First-principles data

Crystal & System & Method & Remark & Result \\
\hline
non-crystalline In–Ga–Zn oxide with [In]:[Ga]:[Zn] = 1:2:1 & Zn atom (bonded to 4 O; 3.78 Å from the defect) at an O vacancy holding two H (charge 0; as two H on metals; the missing O was bonded to 1 In, 2 Ga and 1 Zn; nearest metals Zn at 1.9 Å, Ga at 2.0 Å, In at 2.2 Å, Ga at 3.0 Å and Ga at 3.2 Å) & LAK on r2SCAN geometries & such values missed their lab check; a learned potential made the glass; includes a lasting rearrangement of the glass & ⁶⁷Zn quadrupole coupling constant (C_Q) -11.3 MHz \\
amorphous phase of InGaZnO₄ (270 K/ps quench) & Zn atom (bonded to 4 O; 2.56 Å from the defect) at interstitial H (charge -1; as a hydroxyl; nearest metals Zn at 2.6 Å, Zn at 2.7 Å, Zn at 2.8 Å, In at 2.9 Å and In at 3.3 Å) & r²SCAN & such values missed their lab check; a learned potential made the glass; metals trap two of the electrons, and in HSE06 such forms are almost never as stable as charge +1; includes a lasting rearrangement of the glass & ⁶⁷Zn quadrupole coupling constant (C_Q) 33.4 MHz; EFG tensor asymmetry 0.29 \\
amorphous In-Ga-Zn oxide (In:Ga:Zn = 1:3:2) & Zn atom (bonded to 4 O at 1.94 to 2.03 Å), defect-free, quenched sample 5 & r²SCAN & such values missed their lab check; a learned potential made the glass & ⁶⁷Zn quadrupole coupling constant (C_Q) -13.9 MHz; EFG tensor asymmetry 0.55 \\
amorphous In-Ga-Zn oxide (In:Ga:Zn = 2:1:1) & Zn atom (bonded to 4 O; 3.52 Å from the defect) at an O vacancy (charge +2; the missing O was bonded to 2 In, 1 Ga and 1 Zn; nearest metals In at 2.1 Å, Zn at 2.4 Å, Ga at 2.4 Å, In at 2.7 Å and In at 3.5 Å) & LAK on r2SCAN geometries & such values missed their lab check; a learned potential made the glass; the structure isn't a minimum in HSE06 & ⁶⁷Zn quadrupole coupling constant (C_Q) -21.3 MHz \\
amorphous Ga-Zn-O with Ga:Zn = 1:5 & Zn atom (bonded to 3 O; to 4 O without the defect; 2.48 Å from the defect) at an O vacancy (charge +2; the missing O was bonded to 4 Zn; nearest metals Zn at 2.4 Å, Zn at 2.5 Å, Zn at 2.5 Å, Zn at 2.7 Å and Zn at 3.6 Å) & r²SCAN & such values missed their lab check; a learned potential made the glass & ⁶⁷Zn quadrupole coupling constant (C_Q) 55.9 MHz; EFG tensor asymmetry 0.28 \\
amorphous In-Zn-O with In:Zn = 1:1 & Zn atom (with a share of the trapped electrons; neighbours O at 2.02, 2.02 and 2.05 Å; nearest metal In at 2.71 Å; 1.7 Å from the defect) at an O vacancy (charge 0; the missing O was bonded to 2 In and 3 Zn; nearest metals Zn at 1.7 Å, In at 2.0 Å, Zn at 2.2 Å, Zn at 2.6 Å and In at 2.6 Å) & LAK on r2SCAN geometries & such values missed their lab check; a learned potential made the glass & ⁶⁷Zn quadrupole coupling constant (C_Q) 15.1 MHz; EFG tensor asymmetry 0.62 \\
amorphous In-Zn oxide (In:Zn = 1:5) & Zn atom (bonded to 4 O; 3.99 Å from the defect) at an O vacancy holding one H (charge +1; as H on metal; the missing O was bonded to 4 Zn; nearest metals Zn at 1.9 Å, Zn at 2.0 Å, Zn at 2.0 Å, Zn at 2.8 Å and Zn at 3.1 Å) & HSE06 on r2SCAN geometries & such values missed their lab check; a learned potential made the glass & ⁶⁷Zn quadrupole coupling constant (C_Q) 24.8 MHz \\
amorphous Ga-Zn oxide (Ga:Zn = 1:2) & Zn atom (bonded to 5 O; 2.93 Å from the defect) at interstitial H (charge +1; as a hydroxyl; nearest metals Ga at 2.4 Å, Zn at 2.4 Å, Zn at 2.4 Å, Zn at 2.7 Å and Zn at 2.9 Å) & LAK on r2SCAN geometries & such values missed their lab check; a learned potential made the glass; includes a lasting rearrangement of the glass & ⁶⁷Zn quadrupole coupling constant (C_Q) -29.4 MHz \\
non-crystalline In–Ga–Zn oxide with [In]:[Ga]:[Zn] = 4:2:3 & Zn atom (bonded to 3 O and 1 H; to 4 O without the defect; 1.71 Å from the defect) at an O vacancy holding one H (charge +1; as H on metal; the missing O was bonded to 1 In, 1 Ga and 2 Zn; nearest metals Zn at 1.9 Å, Zn at 2.0 Å, Ga at 2.9 Å, Ga at 3.0 Å and In at 3.7 Å) & LAK on r2SCAN geometries & such values missed their lab check; a learned potential made the glass; includes a lasting rearrangement of the glass & ⁶⁷Zn quadrupole coupling constant (C_Q) 23.7 MHz \\
non-crystalline In–Ga–Zn oxide with [In]:[Ga]:[Zn] = 2:1:2 & Zn atom (bonded to 4 O; 2.92 Å from the defect) at an O vacancy holding one H (charge +1; as H on metal; the missing O was bonded to 1 In, 1 Ga and 2 Zn; nearest metals Zn at 2.0 Å, Zn at 2.0 Å, Ga at 2.2 Å, In at 2.9 Å and Zn at 3.1 Å) & HSE06 on r2SCAN geometries & such values missed their lab check; a learned potential made the glass; includes a lasting rearrangement of the glass & ⁶⁷Zn quadrupole coupling constant (C_Q) 11.3 MHz \\
amorphous In-Ga-Zn oxide (In:Ga:Zn = 1:1:4) & Zn atom (bonded to 5 O; 3.38 Å from the defect) at interstitial H (charge -1; as H on metal; nearest metals Zn at 1.7 Å, In at 1.8 Å, Zn at 2.6 Å, Ga at 3.2 Å and Zn at 3.2 Å) & r²SCAN & such values missed their lab check; a learned potential made the glass; usually not the lowest form at this charge & ⁶⁷Zn quadrupole coupling constant (C_Q) 16.0 MHz; EFG tensor asymmetry 0.33 \\
non-crystalline In–Ga–Zn oxide with [In]:[Ga]:[Zn] = 3:1:2 & Zn atom (bonded to 5 O; 3.12 Å from the defect) at interstitial H (charge -1; as H on metal; nearest metals Zn at 1.6 Å, In at 2.1 Å, Zn at 2.6 Å, Zn at 2.7 Å and Zn at 3.1 Å) & r²SCAN & such values missed their lab check; a learned potential made the glass; usually not the lowest form at this charge & ⁶⁷Zn quadrupole coupling constant (C_Q) -20.3 MHz; EFG tensor asymmetry 0.75 \\
non-crystalline In–Ga–Zn oxide with [In]:[Ga]:[Zn] = 1:1:2 & Zn atom (bonded to 5 O at 2.01 to 2.18 Å), sample 6, generated by quenching, no defect introduced & HSE06 on r2SCAN geometries & such values missed their lab check; a learned potential made the glass & ⁶⁷Zn quadrupole coupling constant (C_Q) -10.0 MHz \\
non-crystalline In–Ga–Zn oxide with [In]:[Ga]:[Zn] = 5:1:6 & Zn atom (bonded to 4 O; 3.81 Å from the defect) at an O vacancy (charge +2; the missing O was bonded to 4 In; nearest metals In at 1.7 Å, In at 2.1 Å, In at 2.3 Å, In at 2.5 Å and Zn at 3.2 Å) & HSE06 on r2SCAN geometries & such values missed their lab check; a learned potential made the glass; includes a lasting rearrangement of the glass & ⁶⁷Zn quadrupole coupling constant (C_Q) -33.0 MHz \\
non-crystalline In–Ga–Zn oxide with [In]:[Ga]:[Zn] = 1:3:6 & Zn atom (bonded to 5 O at 1.92 to 2.47 Å), sample 4, generated by quenching, no defect introduced & HSE06 on r2SCAN geometries & such values missed their lab check; a learned potential made the glass & ⁶⁷Zn quadrupole coupling constant (C_Q) -20.0 MHz \\
amorphous In-Zn-O with In:Zn = 1:2 & Zn atom (bonded to 5 O; 2.86 Å from the defect) at an O vacancy (charge 0; the missing O was bonded to 4 In; nearest metals In at 1.7 Å, In at 1.8 Å, In at 2.5 Å, Zn at 2.9 Å and In at 2.9 Å) & HSE06 on r2SCAN geometries & such values missed their lab check; a learned potential made the glass; includes a lasting rearrangement of the glass & ⁶⁷Zn quadrupole coupling constant (C_Q) 13.7 MHz \\
non-crystalline In–Ga–Zn oxide with [In]:[Ga]:[Zn] = 1:4:1 & Zn atom (bonded to 5 O at 1.92 to 2.17 Å), sample 2, generated by quenching, no defect introduced & HSE06 on r2SCAN geometries & such values missed their lab check; a learned potential made the glass & ⁶⁷Zn quadrupole coupling constant (C_Q) 19.0 MHz \\
non-crystalline In–Ga–Zn oxide with [In]:[Ga]:[Zn] = 5:1:3 & Zn atom (bonded to 4 O; 3.94 Å from the defect) at an O vacancy holding one H (charge +1; as H on metal; the missing O was bonded to 2 In, 1 Ga and 1 Zn; nearest metals Ga at 2.0 Å, In at 2.3 Å, In at 2.5 Å, Zn at 2.5 Å and In at 3.4 Å) & HSE06 on r2SCAN geometries & such values missed their lab check; a learned potential made the glass & ⁶⁷Zn quadrupole coupling constant (C_Q) 23.8 MHz \\
non-crystalline In–Ga–Zn oxide with [In]:[Ga]:[Zn] = 10:1:1 & Zn atom (bonded to 5 O at 1.94 to 2.30 Å), sample 3, generated by quenching, no defect introduced & HSE06 on r2SCAN geometries & such values missed their lab check; a learned potential made the glass & ⁶⁷Zn quadrupole coupling constant (C_Q) 17.9 MHz \\
amorphous In-Zn-O with In:Zn = 1:3 & Zn atom (neighbours O at 1.94, 1.98 and 2.04 Å; H at 1.72 Å; nearest metal Zn at 2.60 Å; 1.72 Å from the defect) at interstitial H (charge -1; as H on metal; nearest metals Zn at 1.7 Å, Zn at 1.8 Å, Zn at 2.5 Å, Zn at 2.6 Å and Zn at 3.0 Å) & HSE06 on r2SCAN geometries & such values missed their lab check; a learned potential made the glass; usually not the lowest form at this charge; includes a lasting rearrangement of the glass & ⁶⁷Zn quadrupole coupling constant (C_Q) -15.4 MHz; EFG tensor asymmetry 0.78 \\
amorphous Ga-Zn-O with Ga:Zn = 1:1 & Zn atom (bonded to 4 O; 3.59 Å from the defect) at an O vacancy (charge 0; the missing O was bonded to 2 Ga and 1 Zn; nearest metals Ga at 1.4 Å, Zn at 1.8 Å, Ga at 2.1 Å, Ga at 3.3 Å and Zn at 3.3 Å) & r²SCAN & such values missed their lab check; a learned potential made the glass & ⁶⁷Zn quadrupole coupling constant (C_Q) 24.9 MHz; EFG tensor asymmetry 0.54 \\
amorphous In-Zn-O with In:Zn = 2:1 & Zn atom (bonded to 4 O; 3.78 Å from the defect) at interstitial H (charge +1; as a hydroxyl; nearest metals In at 2.6 Å, In at 2.6 Å, Zn at 2.7 Å, Zn at 2.8 Å and Zn at 3.0 Å) & r²SCAN & such values missed their lab check; a learned potential made the glass; includes a lasting rearrangement of the glass; the sign means little, as η is near 1 & ⁶⁷Zn quadrupole coupling constant (C_Q) -15.0 MHz; EFG tensor asymmetry 0.90 \\